With PBE, we obtain for In-site Sn (next to 1 P and 3 Sb) in ordered InP0.5Sb0.5 (space group R3m) (7.14% Sn doping) a density of states within about 0.4 eV of the Fermi level of 0.113 states/eV per atom.
With PBEsol, we obtain for a neutral C vacancy in Nb2VCN2 (space group I4/mmm) (30-atom cell) a density of states within about 0.4 eV of the Fermi level of 0.516 states/eV per atom.
Calculations on Zr substituting for Hf in HfN (space group P63/mmc) (under -3% of biaxial strain in the (0001) plane, 25% Zr) with r2SCAN yield a density of states within about 0.4 eV of the Fermi level of 0.267 states/eV per atom.
Calculations on substitutional Sc (14-fold site) in Ti (space group Cmmm) (+3% biaxial strain in the (10-10) plane, 1/36 doping) with PBE yield a density of states within about 0.4 eV of the Fermi level of 1.208 states/eV per atom.
Calculations on Ti-site Hf (site 2 of 2) in MoTi3Si8 (space group C2) (1 in every 15 substituted) with PBE yield a density of states within about 0.4 eV of the Fermi level of 0.412 states/eV per atom.
With PBEsol, we obtain for AlPtCoTi (space group Pmmm) a density of states within about 0.4 eV of the Fermi level of 0.995 states/eV per atom, a shear modulus (Hill average) of 79.94 GPa, a Young's modulus (Hill average) of 211.8 GPa and a Poisson's ratio (Hill average) of 0.325.
With r2SCAN, we obtain for Ge-site P in Ge2SiC (space group P-4m2) (1 in every 16 substituted) a density of states within about 0.4 eV of the Fermi level of 0.108 states/eV per atom.
With PBE, we obtain for Ir4ScSr (space group F-43m) a density of states within about 0.4 eV of the Fermi level of 0.757 states/eV per atom.